## YScIr (#62)
r²SCAN results
imaginary part of the interband dielectric function at 0.5 eV: 57
imaginary part of the interband dielectric function at 0.75 eV: 32
imaginary part of the interband dielectric function at 1 eV: 28
imaginary part of the interband dielectric function at 1.25 eV: 22
imaginary part of the interband dielectric function at 1.5 eV: 25
imaginary part of the interband dielectric function at 2 eV: 15

## Tl₂Ca₄O₆(CO₃) (#44)
r²SCAN results
average electron effective mass: 0.60 mₑ

## CsCrH₄ (#12)
r²SCAN results
average Cs Bader charge: 0.82 e
average Cr Bader charge: 1.21 e
average H Bader charge: -0.51 e

## VWSe₄ (#187)
r2SCAN+rVV10 results
single-crystal elastic constant C11: 172 GPa
single-crystal elastic constant C12: 43.4 GPa
single-crystal elastic constant C13: 11.0 GPa
single-crystal elastic constant C33: 46.0 GPa
single-crystal elastic constant C44: 12.6 GPa

## Y₂CoSi (#38)
r²SCAN results
Curie point: 344 K
MFA critical temperature T_c: 523 K
paramagnetic Curie temperature θ_p: 523 K
energy span of the magnon dispersion: 570 meV

## NaCdVO4 (Cmcm)
r²SCAN results
number of electrons in occupied 4d states per Cd atom: 9.9
centroid of the occupied Cd 4d PDOS (E_VBM = 0): -6.58 eV
number of electrons in occupied 3d states per V atom: 3.0
centroid of the occupied V 3d PDOS (E_VBM = 0): -2.91 eV
number of electrons in occupied 2p states per O atom: 5.0
centroid of the occupied O 2p PDOS (E_VBM = 0): -1.82 eV

## Ti₃SiN₂ (#194)
r²SCAN results
plasma energy: 3.15 eV
root-mean-square Fermi velocity: 3.33 ×10⁵ m/s
bulk resistivity × electron mean free path: 17.4 ×10⁻¹⁶ Ω m²
lowest Drude plasma frequency: 2.99 eV
maximum Drude plasma frequency: 3.23 eV
ρλ along the most favorable axis: 15.9 ×10⁻¹⁶ Ω m²

## PdTeO₄ (#60)
r²SCAN results
B/G: 2.26
longitudinal elastic wave velocity (v_l): 6.17 km/s
transverse sound velocity: 3.26 km/s
v_m: 3.64 km/s
Debye temperature T_D: 473 K
minimum lattice thermal conductivity: 1.3 W/m-K